Simulation summary

- tetragonal Ti2Ag (I4/mmm): hybrid DFT (HSE06) density of states within about 0.2 eV of the Fermi energy 0.382 states/eV per atom, mean magnitude of the group velocity on the Fermi surface 5.270 10⁵ m/s
- monoclinic Bi4Se3 (C2/m): hybrid DFT (HSE06) enthalpy of formation -0.26 eV per atom